{"formula": "SiO2 on Si(110)", "case": "Si atom (bonded to 1 H at 1.48 Å, 1 O at 1.77 Å and 2 Si at 2.29 to 2.30 Å; bonded to the added H; 1.0 Å into the Si from the interface) at interstitial H (charge +1; 0.1 Å into the amorphous SiO2 from the interface) in a stack", "xc": "r2SCAN ΔSCF on HSE06 geometries", "remark": "atoms' shifts narrowly missed their lab check; one small model of the interface; the frozen core made Si's shifts 12% too large in test molecules", "core-level Si 2p binding-energy shift (relative to the same atom without the defect) [eV]": 0.94}